Relaxed structures from a DFT study of a Ga vacancy near the interface of HfO2 on GaN(0001)

They can include metastable forms and reference structures, such as a clean host or a free molecule. Learned potentials proposed many of the starting structures, and made any amorphous part.

A periodic cell (Ga74H4Hf36N75O73, net moment 1 μB), relaxed in HSE06:
262
Lattice="11.4785 0 0 -0.4415 11.47 0 0.3635 -0.1144 23.3649" pbc="T T T"
N 6.711 0.414 0.091
N 8.933 2.59 0.082
N 5.771 3.361 0.083
N 2.559 3.97 0.109
N 4.886 6.375 0.114
N 1.828 7.022 0.144
N 10.241 7.868 0.098
N 0.983 10.247 0.121
N 0.555 1.578 0.186
N 10.963 4.718 0.158
N 6.988 8.628 0.208
N 4.158 9.338 0.218
N 7.997 5.629 0.269
N 9.317 10.918 0.333
N 3.653 0.972 0.351
Ga 4.364 4.557 0.704
Ga 0.544 8.425 0.694
Ga 8.806 9.07 0.716
Ga 8.472 0.835 0.789
Ga 10.718 2.9 0.807
Ga 7.537 3.779 0.775
Ga 1.251 5.254 0.786
Ga 9.82 6.106 0.817
Ga 5.831 10.071 0.838
Ga 2.786 10.589 0.752
Ga 5.378 1.613 0.868
Ga 2.232 2.194 0.882
Ga 6.621 6.853 0.937
Ga 3.55 7.6 0.88
Ga -0.35 11.377 0.984
N 4.433 4.56 2.707
N 0.497 8.383 2.707
N 8.865 9.126 2.722
N 2.717 10.66 2.749
N 8.454 0.751 2.757
N 5.363 1.528 2.803
N 2.254 2.243 2.823
N 10.661 2.989 2.783
N 7.561 3.804 2.754
N 1.343 5.305 2.759
N 9.758 6.092 2.773
N 6.653 6.846 2.843
N 3.565 7.609 2.815
N 5.815 9.966 2.794
N -0.391 11.406 2.883
Ga 6.698 0.262 3.425
Ga 3.594 0.968 3.401
Ga 8.887 2.524 3.405
Ga 5.783 3.322 3.386
Ga 2.687 4.042 3.381
Ga 11.062 4.788 3.389
Ga 8.004 5.577 3.424
Ga 4.878 6.316 3.407
Ga 1.781 7.093 3.371
Ga 10.203 7.883 3.366
Ga 7.115 8.654 3.406
Ga 4.045 9.414 3.382
Ga 0.97 10.136 3.407
Ga 9.294 10.9 3.409
Ga 0.489 1.738 3.455
N 5.787 3.296 5.347
N 2.696 4.046 5.343
N 10.191 7.868 5.339
N 4.029 9.399 5.342
N 6.685 0.225 5.37
N 3.585 0.975 5.357
N 0.482 1.75 5.4
N 8.882 2.513 5.372
N 11.066 4.805 5.356
N 7.993 5.579 5.381
N 4.895 6.331 5.355
N 1.795 7.097 5.364
N 7.109 8.633 5.369
N 0.941 10.151 5.363
N 9.309 10.91 5.367
Ga 1.358 5.311 5.947
Ga 3.568 7.615 5.931
Ga 8.447 0.723 6.009
Ga 5.356 1.498 5.965
Ga 2.261 2.255 5.976
Ga 10.641 3.031 6.025
Ga 7.555 3.789 5.99
Ga 4.457 4.556 5.985
Ga 9.761 6.091 6.004
Ga 6.656 6.854 6.002
Ga 0.473 8.37 5.96
Ga 8.871 9.134 6.018
Ga 5.787 9.908 5.995
Ga 2.704 10.66 5.989
Ga 11.078 11.423 5.991
N 11.512 -0.022 7.947
N 5.364 1.478 7.907
N 2.264 2.245 7.926
N 7.56 3.779 7.944
N 4.469 4.55 7.934
N 1.3 5.081 7.887
N 3.786 7.674 7.864
N 0.282 8.533 7.889
N 5.776 9.903 7.948
N 2.693 10.659 7.943
N 8.447 0.707 7.962
N 10.645 3.035 8
N 9.748 6.087 7.975
N 6.648 6.854 7.968
N 8.858 9.142 7.979
Ga 3.605 0.981 8.541
Ga 5.788 3.251 8.542
Ga 6.674 0.206 8.587
Ga 0.509 1.744 8.595
Ga 8.867 2.485 8.58
Ga 2.746 4.001 8.587
Ga 7.972 5.571 8.584
Ga 4.898 6.299 8.64
Ga 7.088 8.647 8.635
Ga 4.021 9.434 8.635
Ga 0.93 10.21 8.603
Ga 9.331 10.914 8.643
Ga 11.029 4.833 8.682
Ga 10.125 7.849 8.685
N 6.673 0.18 10.527
N 3.619 0.977 10.459
N 8.866 2.463 10.543
N 5.779 3.238 10.466
N 2.738 4.015 10.505
N 7.943 5.569 10.525
N 0.904 10.174 10.518
N 0.54 1.745 10.559
N 4.826 6.339 10.585
N 10.141 7.864 10.616
N 7.076 8.659 10.58
N 3.988 9.383 10.57
N 9.352 10.919 10.602
N 11.069 4.829 10.659
Ga 7.52 3.763 11.047
Ga 2.346 2.233 11.133
Ga 10.645 3 11.075
Ga 6.632 6.877 11.148
Ga 2.673 10.694 11.109
Ga 8.415 0.653 11.168
Ga 5.37 1.469 11.168
Ga 4.495 4.508 11.17
Ga 1.437 5.235 11.215
N 1.698 7.079 11.224
Ga 0.409 8.44 11.198
Ga 11.55 -0.033 11.275
Ga 9.668 6.099 11.306
Ga 3.503 7.634 11.264
Ga 8.834 9.147 11.343
Ga 5.741 9.921 11.281
O 10.599 2.798 12.922
O 7.514 3.659 12.905
H 8.806 9.243 12.895
O 2.497 10.991 12.885
O 5.359 1.249 12.964
O 2.501 2.305 13.01
O 4.823 4.23 12.98
O 2.098 5.126 13.034
O 6.411 6.881 12.982
O 0.315 0.109 13.129
O 8.308 0.621 13.082
O 9.203 6.221 13.065
O 0.515 8.707 13.077
O 5.672 9.924 13.134
O 3.45 7.928 13.173
Hf 1.565 7.051 13.741
Hf 8.821 2.474 13.904
Hf 0.712 1.945 13.988
Hf 6.491 5.095 14.089
Hf 3.898 0.819 14.17
Hf 5.185 8.033 14.226
Hf 3.407 4.386 14.425
Hf 1.217 10.187 14.362
O 4.75 6.048 14.649
O 11.444 6.001 14.635
Hf 6.876 11.104 14.613
O 8.926 4.127 15.033
Hf 9.446 6.222 14.997
O 6.845 9.04 14.994
O 1.86 0.818 15.17
O 1.504 3.405 15.228
O 3.079 10.483 15.2
O 10.447 1.881 15.373
O 2.409 5.974 15.387
O 1.445 8.287 15.441
O 7.731 1.721 15.491
O 3.991 2.512 15.472
O 5.575 0.39 15.551
O 7.439 6.317 15.562
O 6 4.101 15.769
O 11.31 10.191 15.81
O 8.543 10.776 15.882
O 4.309 8.411 16.133
O 9.693 7.967 16.216
Hf 0.706 4.989 16.28
Hf 10.719 0.216 16.683
Hf 6.008 2.235 16.688
Hf 7.859 8.908 16.677
O 9.98 5.287 16.82
Hf 9.373 3.178 16.885
Hf 4.198 10.415 16.868
Hf 2.525 2.241 17.036
Hf 2.973 7.163 16.969
Hf 0.008 8.609 17.139
O 6.239 10.177 17.165
O 2.469 4.385 17.3
O 4.663 5.901 17.316
Hf 6.684 5.488 17.404
O 0.714 6.613 17.494
O 0.839 1.254 17.556
O 7.538 3.472 17.556
O 11.381 3.683 17.63
O 3.541 0.537 17.728
O 2.061 8.92 17.848
O 6.938 7.523 17.894
O 9.806 1.487 18.033
O 4.422 2.841 18.112
O 10.632 10.22 18.185
O 6.116 0.932 18.347
O 8.209 9.599 18.686
Hf 3.827 4.761 18.778
Hf 10.396 5.63 18.833
O 8.424 5.802 18.802
O 4.418 9.883 18.87
O 3.047 6.734 19.059
O 10.419 7.654 19.126
Hf 11.52 2.299 19.189
O 5.867 4.863 19.236
Hf 6.387 10.582 19.18
O 2.104 2.829 19.317
Hf 4.359 1.155 19.607
O 10.066 3.748 19.647
Hf 7.935 7.595 19.705
Hf 2.854 8.929 19.705
Hf 9.657 10.499 19.951
O 11.422 0.582 20.294
O 8.372 0.192 20.44
O 6.448 8.919 20.432
O 2.34 10.695 20.39
O 5.734 0.081 20.75
O 5.561 2.519 20.693
O 1.324 5.153 20.806
O 3.889 4.724 20.939
O 1.351 7.917 20.851
O 9.042 8.759 21.001
Hf 6.154 4.423 21.135
O 10.049 5.917 21.069
O 4.004 7.931 21.12
O 6.896 6.468 21.174
O 2.943 1.499 21.294
O 11.667 2.862 21.294
O 7.932 3.438 21.282
Hf 10.837 7.841 21.287
O 11.153 9.885 21.256
Hf 2.134 3.364 21.405
Hf 2.629 6.456 21.426
Hf 7.106 1.361 21.509
Hf 1.438 -0.044 21.608
Hf 9.991 3.95 21.668
Hf 5.784 8.023 22.046
H 8.253 5.75 22.645
H 3.972 0.966 22.7
H 9.789 10.802 22.69

A periodic cell (Ga74H4Hf36N75O73, charge -1, net moment 2 μB), relaxed in HSE06:
262
Lattice="11.4785 0 0 -0.4415 11.47 0 0.3635 -0.1144 23.3649" pbc="T T T"
N 6.71 0.413 0.091
N 8.933 2.588 0.081
N 5.772 3.356 0.08
N 2.559 3.967 0.102
N 4.886 6.372 0.107
N 1.826 7.02 0.14
N 10.238 7.866 0.098
N 0.981 10.245 0.12
N 0.555 1.576 0.186
N 10.962 4.715 0.152
N 6.987 8.627 0.207
N 4.157 9.337 0.213
N 7.997 5.626 0.27
N 9.316 10.916 0.335
N 3.651 0.97 0.352
Ga 4.364 4.553 0.708
Ga 0.542 8.422 0.702
Ga 8.804 9.069 0.723
Ga 8.472 0.834 0.794
Ga 10.718 2.899 0.815
Ga 7.537 3.776 0.78
Ga 1.251 5.25 0.79
Ga 9.821 6.101 0.824
Ga 5.829 10.069 0.841
Ga 2.784 10.587 0.757
Ga 5.376 1.61 0.873
Ga 2.231 2.194 0.888
Ga 6.62 6.85 0.939
Ga 3.55 7.597 0.88
Ga -0.349 11.376 0.989
N 4.43 4.558 2.705
N 1.342 5.303 2.749
N 0.497 8.38 2.704
N 8.863 9.124 2.724
N 2.716 10.659 2.749
N 8.454 0.75 2.759
N 5.362 1.526 2.804
N 2.253 2.245 2.824
N 10.662 2.99 2.784
N 7.56 3.801 2.754
N 9.76 6.088 2.774
N 6.652 6.843 2.842
N 3.565 7.606 2.809
N 5.813 9.964 2.795
N -0.392 11.405 2.885
Ga 6.696 0.26 3.43
Ga 3.59 0.969 3.409
Ga 8.889 2.525 3.414
Ga 5.779 3.322 3.393
Ga 2.68 4.048 3.402
Ga 11.071 4.79 3.412
Ga 8.005 5.574 3.43
Ga 4.875 6.314 3.413
Ga 1.78 7.086 3.385
Ga 10.204 7.88 3.373
Ga 7.113 8.651 3.413
Ga 4.042 9.409 3.39
Ga 0.968 10.131 3.415
Ga 9.294 10.899 3.415
Ga 0.49 1.739 3.465
N 5.785 3.293 5.347
N 2.691 4.052 5.349
N 1.792 7.093 5.349
N 10.19 7.867 5.338
N 4.026 9.395 5.344
N 6.684 0.222 5.372
N 3.582 0.974 5.359
N 0.481 1.749 5.403
N 8.883 2.512 5.375
N 11.07 4.807 5.362
N 7.99 5.577 5.38
N 4.893 6.329 5.354
N 7.108 8.63 5.371
N 0.939 10.148 5.365
N 9.308 10.908 5.37
Ga 3.553 7.605 5.941
Ga 8.447 0.723 6.014
Ga 5.352 1.496 5.97
Ga 2.259 2.266 5.993
Ga 10.646 3.039 6.041
Ga 7.553 3.786 5.996
Ga 4.448 4.554 5.993
Ga 9.764 6.086 6.01
Ga 6.651 6.848 6.009
Ga 0.48 8.356 5.97
Ga 8.873 9.129 6.022
Ga 5.783 9.903 6
Ga 2.702 10.659 5.995
Ga 11.081 11.423 5.997
Ga 1.358 5.317 6.065
N 5.363 1.472 7.91
N 2.27 2.244 7.934
N 7.553 3.772 7.947
N 4.464 4.542 7.937
N 1.347 5.255 7.947
N 3.785 7.672 7.863
N 0.285 8.529 7.888
N 2.694 10.658 7.948
N 11.513 -0.027 7.951
N 8.444 0.702 7.966
N 10.634 3.029 8.006
N 9.746 6.078 7.972
N 6.647 6.846 7.972
N 8.855 9.137 7.98
N 5.774 9.899 7.951
Ga 3.597 0.99 8.541
Ga 5.774 3.252 8.54
Ga 6.671 0.203 8.585
Ga 0.511 1.754 8.585
Ga 8.873 2.487 8.577
Ga 2.671 4.072 8.55
Ga 11.125 4.858 8.63
Ga 7.982 5.564 8.579
Ga 4.882 6.292 8.63
Ga 7.088 8.638 8.63
Ga 4.015 9.425 8.632
Ga 0.931 10.2 8.6
Ga 9.332 10.909 8.638
Ga 10.136 7.836 8.671
N 6.672 0.177 10.528
N 3.621 0.976 10.464
N 8.865 2.462 10.547
N 5.778 3.235 10.467
N 2.734 4.018 10.497
N 7.941 5.567 10.525
N 0.904 10.171 10.52
N 0.541 1.744 10.559
N 11.071 4.832 10.648
N 4.82 6.341 10.585
N 10.142 7.863 10.611
N 7.074 8.656 10.578
N 3.985 9.38 10.573
N 9.353 10.916 10.601
Ga 7.519 3.762 11.04
Ga 2.347 2.245 11.117
Ga 10.65 3.011 11.055
Ga 6.628 6.872 11.137
Ga 2.672 10.695 11.105
Ga 8.417 0.653 11.158
Ga 5.371 1.468 11.167
Ga 4.484 4.505 11.152
Ga 1.432 5.244 11.181
Ga 0.403 8.442 11.203
Ga 11.552 -0.03 11.266
Ga 9.677 6.091 11.288
N 1.692 7.085 11.308
Ga 3.501 7.633 11.269
Ga 8.835 9.142 11.335
Ga 5.741 9.917 11.274
O 10.603 2.797 12.914
O 7.513 3.661 12.904
H 8.801 9.242 12.888
O 2.503 10.987 12.887
O 5.369 1.244 12.969
O 2.511 2.304 13.009
O 4.822 4.231 12.972
O 2.092 5.116 13.033
O 6.413 6.883 12.979
O 0.32 0.109 13.126
O 8.314 0.62 13.077
O 9.213 6.224 13.056
O 0.502 8.714 13.089
O 5.679 9.924 13.133
O 3.456 7.942 13.187
Hf 1.566 7.049 13.723
Hf 8.827 2.476 13.887
Hf 0.717 1.946 13.973
Hf 6.479 5.094 14.078
Hf 3.899 0.821 14.166
Hf 5.192 8.032 14.223
Hf 3.394 4.385 14.405
Hf 1.219 10.188 14.358
O 4.745 6.048 14.644
O 11.445 6.006 14.64
Hf 6.875 11.109 14.598
O 8.947 4.124 15.024
Hf 9.445 6.22 14.984
O 6.847 9.046 14.998
O 1.858 0.821 15.168
O 1.503 3.403 15.232
O 3.079 10.49 15.207
O 10.451 1.878 15.367
O 2.408 5.971 15.387
O 1.449 8.288 15.445
O 7.733 1.728 15.481
O 3.994 2.512 15.471
O 5.58 0.39 15.551
O 7.438 6.309 15.552
O 6.008 4.102 15.767
O 11.308 10.192 15.804
O 8.542 10.785 15.881
O 4.314 8.416 16.135
O 9.691 7.969 16.211
Hf 0.705 4.993 16.279
Hf 10.724 0.221 16.676
Hf 6.012 2.238 16.677
Hf 7.865 8.922 16.676
O 9.972 5.289 16.822
Hf 9.377 3.178 16.873
Hf 4.201 10.421 16.87
Hf 2.525 2.246 17.031
Hf 2.973 7.17 16.956
Hf 0.008 8.61 17.127
O 6.239 10.176 17.175
O 2.463 4.387 17.308
O 4.668 5.904 17.31
Hf 6.69 5.488 17.397
O 0.704 6.614 17.499
O 0.841 1.255 17.554
O 7.544 3.472 17.552
O 11.379 3.683 17.627
O 3.542 0.543 17.729
O 2.057 8.922 17.847
O 6.951 7.523 17.887
O 9.809 1.486 18.029
O 4.427 2.849 18.107
O 10.631 10.218 18.181
O 6.116 0.935 18.342
O 8.207 9.605 18.689
Hf 3.831 4.771 18.773
Hf 10.392 5.628 18.832
O 8.42 5.796 18.809
O 4.414 9.884 18.873
O 3.05 6.74 19.047
O 10.393 7.652 19.131
Hf 11.523 2.299 19.187
O 5.871 4.87 19.235
Hf 6.384 10.585 19.186
O 2.112 2.815 19.314
Hf 4.362 1.174 19.599
O 10.074 3.747 19.651
Hf 7.941 7.598 19.701
Hf 2.852 8.924 19.702
Hf 9.658 10.501 19.95
O 11.421 0.582 20.293
O 8.371 0.197 20.444
O 6.446 8.918 20.43
O 2.328 10.68 20.398
O 5.732 0.092 20.748
O 5.565 2.529 20.689
O 1.334 5.144 20.793
O 1.344 7.906 20.845
O 3.895 4.728 20.936
O 9.038 8.765 21.006
Hf 6.156 4.433 21.134
O 10.055 5.915 21.074
O 4.003 7.924 21.117
O 6.902 6.471 21.172
O 2.948 1.493 21.292
O 11.674 2.859 21.293
O 7.934 3.443 21.282
Hf 10.831 7.842 21.293
O 11.151 9.885 21.254
Hf 2.14 3.36 21.405
Hf 2.627 6.454 21.431
Hf 7.105 1.369 21.514
Hf 1.436 -0.046 21.613
Hf 9.998 3.947 21.675
Hf 5.784 8.022 22.048
H 8.257 5.746 22.645
H 3.97 0.964 22.701
H 9.786 10.799 22.691

A periodic cell (Ga74H4Hf36N75O73, charge -2, net moment 1 μB), relaxed in HSE06:
262
Lattice="11.4785 0 0 -0.4415 11.47 0 0.3635 -0.1144 23.3649" pbc="T T T"
N 6.709 0.412 0.089
N 8.934 2.586 0.078
N 5.773 3.354 0.076
N 2.56 3.966 0.098
N 4.887 6.37 0.098
N 1.824 7.018 0.137
N 10.237 7.865 0.1
N 0.98 10.242 0.12
N 0.556 1.574 0.185
N 10.962 4.713 0.15
N 6.986 8.625 0.205
N 4.156 9.335 0.203
N 7.996 5.625 0.27
N 9.316 10.915 0.336
N 3.652 0.968 0.351
Ga 4.365 4.553 0.713
Ga 0.542 8.42 0.712
Ga 8.803 9.068 0.733
Ga 8.47 0.831 0.799
Ga 10.719 2.897 0.82
Ga 7.536 3.775 0.784
Ga 1.251 5.248 0.796
Ga 9.82 6.1 0.829
Ga 5.826 10.066 0.847
Ga 2.785 10.584 0.764
Ga 5.376 1.609 0.876
Ga 2.232 2.192 0.891
Ga 6.617 6.849 0.944
Ga 3.55 7.596 0.883
Ga -0.349 11.374 0.993
N 4.429 4.561 2.703
N 1.342 5.302 2.748
N 0.498 8.378 2.705
N 8.862 9.123 2.727
N 2.717 10.656 2.748
N 8.453 0.749 2.759
N 5.362 1.527 2.803
N 2.253 2.244 2.822
N 10.662 2.988 2.784
N 7.559 3.801 2.753
N 9.758 6.088 2.774
N 6.648 6.843 2.842
N 3.564 7.607 2.801
N 5.811 9.963 2.793
N -0.391 11.404 2.885
Ga 6.693 0.258 3.437
Ga 3.59 0.966 3.415
Ga 8.888 2.524 3.419
Ga 5.777 3.324 3.399
Ga 2.681 4.048 3.409
Ga 11.071 4.79 3.418
Ga 8.001 5.576 3.437
Ga 4.868 6.32 3.434
Ga 1.787 7.085 3.405
Ga 10.206 7.878 3.382
Ga 7.11 8.65 3.423
Ga 4.038 9.402 3.41
Ga 0.97 10.128 3.422
Ga 9.295 10.898 3.422
Ga 0.491 1.739 3.471
N 5.785 3.295 5.348
N 2.691 4.051 5.348
N 1.798 7.091 5.349
N 10.192 7.867 5.341
N 4.024 9.395 5.346
N 6.684 0.223 5.372
N 3.583 0.977 5.359
N 0.483 1.749 5.406
N 8.882 2.511 5.375
N 11.066 4.805 5.359
N 7.988 5.578 5.381
N 4.887 6.333 5.359
N 7.107 8.631 5.373
N 0.941 10.147 5.367
N 9.31 10.908 5.372
Ga 8.445 0.721 6.02
Ga 5.353 1.498 5.975
Ga 2.263 2.269 6.001
Ga 10.646 3.039 6.046
Ga 7.552 3.789 6
Ga 4.447 4.564 6.002
Ga 9.762 6.085 6.013
Ga 6.639 6.85 6.026
Ga 0.493 8.348 5.978
Ga 8.872 9.126 6.027
Ga 5.775 9.9 6.015
Ga 2.709 10.655 6.004
Ga 11.085 11.42 6.003
Ga 1.359 5.324 6.077
Ga 3.555 7.611 6.065
N 5.369 1.484 7.913
N 2.277 2.236 7.939
N 4.463 4.555 7.94
N 1.318 5.205 7.943
N 3.647 7.656 7.928
N 0.28 8.534 7.888
N 2.707 10.664 7.95
N 11.52 -0.029 7.955
N 8.448 0.702 7.969
N 10.623 3.011 8.008
N 7.554 3.773 7.95
N 9.745 6.072 7.974
N 6.658 6.842 7.979
N 8.861 9.136 7.982
N 5.789 9.921 7.956
Ga 3.607 0.981 8.54
Ga 5.766 3.27 8.537
Ga 2.671 4.078 8.54
Ga 6.671 0.203 8.584
Ga 0.518 1.753 8.581
Ga 8.866 2.483 8.578
Ga 11.114 4.841 8.623
Ga 7.973 5.571 8.577
Ga 4.812 6.371 8.589
Ga 7.078 8.638 8.618
Ga 4.01 9.346 8.592
Ga 0.951 10.194 8.591
Ga 9.338 10.906 8.633
Ga 10.138 7.83 8.668
N 6.677 0.184 10.532
N 3.627 0.981 10.469
N 5.78 3.239 10.47
N 2.735 4.022 10.496
N 7.942 5.569 10.53
N 0.911 10.172 10.518
N 0.546 1.747 10.562
N 8.865 2.463 10.554
N 11.066 4.831 10.649
N 4.821 6.347 10.582
N 10.144 7.863 10.61
N 7.078 8.659 10.575
N 3.993 9.385 10.571
N 9.358 10.917 10.6
Ga 7.519 3.767 11.037
Ga 2.354 2.251 11.111
Ga 10.652 3.011 11.051
Ga 4.488 4.52 11.131
Ga 6.618 6.875 11.12
Ga 2.686 10.692 11.092
Ga 8.421 0.652 11.151
Ga 5.376 1.473 11.166
Ga 1.429 5.248 11.16
Ga 3.496 7.637 11.231
Ga 0.405 8.444 11.195
Ga 11.559 -0.03 11.257
Ga 9.676 6.092 11.283
N 1.686 7.084 11.332
Ga 8.834 9.141 11.328
Ga 5.738 9.918 11.257
O 10.607 2.797 12.915
O 7.514 3.668 12.909
H 8.804 9.246 12.884
O 2.507 10.994 12.882
O 5.381 1.248 12.974
O 2.52 2.312 13.014
O 4.819 4.235 12.964
O 2.079 5.11 13.031
O 6.416 6.892 12.977
O 0.327 0.11 13.124
O 8.323 0.619 13.076
O 9.221 6.226 13.057
O 0.501 8.719 13.089
O 5.686 9.932 13.129
O 3.45 7.95 13.185
Hf 1.573 7.051 13.708
Hf 8.828 2.479 13.878
Hf 0.721 1.945 13.966
Hf 6.465 5.103 14.065
Hf 3.902 0.823 14.159
Hf 5.187 8.039 14.206
Hf 1.225 10.19 14.347
Hf 3.384 4.381 14.386
O 11.447 6.012 14.647
O 4.737 6.052 14.637
Hf 6.871 11.108 14.58
O 8.979 4.119 15.023
Hf 9.447 6.218 14.98
O 6.843 9.049 15
O 1.862 0.824 15.168
O 1.501 3.401 15.237
O 3.084 10.492 15.204
O 10.455 1.87 15.365
O 2.407 5.967 15.385
O 1.452 8.289 15.445
O 7.734 1.735 15.475
O 3.998 2.513 15.47
O 7.442 6.302 15.549
O 5.585 0.39 15.551
O 6.016 4.104 15.763
O 11.311 10.194 15.796
O 8.54 10.787 15.88
O 4.317 8.42 16.132
O 9.691 7.973 16.208
Hf 0.706 4.997 16.279
Hf 10.726 0.22 16.671
Hf 6.016 2.242 16.667
Hf 7.865 8.929 16.673
O 9.968 5.291 16.831
Hf 9.383 3.177 16.868
Hf 2.977 7.174 16.944
Hf 4.202 10.424 16.869
Hf 2.525 2.25 17.026
Hf 0.012 8.611 17.114
O 6.237 10.173 17.184
O 2.46 4.389 17.316
O 4.674 5.904 17.304
Hf 6.696 5.486 17.393
O 7.55 3.473 17.549
O 0.698 6.617 17.503
O 0.844 1.252 17.552
O 11.38 3.679 17.624
O 3.544 0.547 17.727
O 2.059 8.924 17.843
O 6.96 7.522 17.882
O 9.812 1.484 18.029
O 4.432 2.856 18.103
O 10.633 10.214 18.178
O 6.117 0.939 18.338
O 8.207 9.61 18.69
Hf 3.834 4.78 18.771
Hf 10.39 5.628 18.837
O 8.417 5.791 18.819
O 4.411 9.887 18.875
O 3.053 6.745 19.034
O 10.373 7.649 19.139
Hf 11.528 2.297 19.186
O 5.873 4.875 19.234
Hf 6.382 10.587 19.19
O 2.118 2.802 19.311
Hf 4.368 1.19 19.591
O 10.08 3.746 19.654
Hf 7.945 7.6 19.698
Hf 2.851 8.918 19.698
Hf 9.659 10.501 19.948
O 11.421 0.582 20.292
O 8.372 0.2 20.447
O 6.444 8.918 20.429
O 2.319 10.664 20.406
O 5.732 0.101 20.746
O 5.569 2.537 20.685
O 1.346 5.136 20.781
O 1.34 7.896 20.841
O 3.9 4.73 20.934
O 9.035 8.77 21.009
Hf 6.158 4.442 21.137
O 10.063 5.911 21.081
O 4.002 7.915 21.113
O 6.907 6.474 21.17
O 2.952 1.487 21.288
O 11.681 2.858 21.293
O 7.935 3.447 21.282
Hf 10.827 7.843 21.3
O 11.15 9.884 21.253
Hf 2.147 3.356 21.406
Hf 2.625 6.452 21.438
Hf 7.106 1.375 21.519
Hf 1.437 -0.049 21.619
Hf 10.003 3.944 21.68
Hf 5.783 8.022 22.052
H 8.257 5.746 22.646
H 3.972 0.959 22.699
H 9.783 10.794 22.692
